Computed values

When the carbon-lanthanum pair (CO–LaHf) in baddeleyite-type HfO2 (charge +2, spin 1/2, on the O site with 3 Hf at a mean 2.08 Å, about C1 symmetry, nucleus: O with 1 C at 1.42 Å and 3 Hf at 2.21 to 2.34 Å, 1.42 Å from the atom with the most spin) is calculated with r²SCAN on HSE06 geometries (remark: in a test radical the isotropic part was over 25% off the all-electron value), the ¹⁷O A_iso is -21.3 MHz and the ¹⁷O dipolar hyperfine coupling T (A∥ = a_iso + 2T) is -13.3 MHz.
When the fluorine-hydrogen pair (F_O–H_i) in HfSiO4 (space group #141) (charge +1, spin 1/2, about C1 symmetry, nucleus: O with 1 Si at 1.64 Å and 2 Hf at 2.14 to 2.27 Å, 2.19 Å from the atom with the most spin) is calculated with HSE06 (remark: this charge is never the stable one), the ¹⁷O A_iso is -24.7 MHz, the ¹⁷O dipolar hyperfine coupling T (A∥ = a_iso + 2T) is -7.68 MHz, the Voronoi spin population of the atom is 0.042 electrons, the site-projected net spin of s character (PAW sphere) is 0.003 electrons and the p-projected spin magnetization within the atom's PAW sphere is 0.035 electrons.